Calculated properties

fluorinated (-111) facet of m-HfO2 (θ_F = 18.3 nm⁻²), C atom (bonded to 3 H and N; one of 8 alike) of intact adsorbed Zr(NMe2)4, at a coverage of 0.76/nm²; HSE06 ΔSCF on r2SCAN+rVV10 geometries (remark: its lab check passed, but had no case like this; the surface is metastable, as it has a lower form; a bond of the surface opens); E_B(C 1s) (adsorbate-free surface E_vac = 0, calibrated to one experimental line): 292.32 eV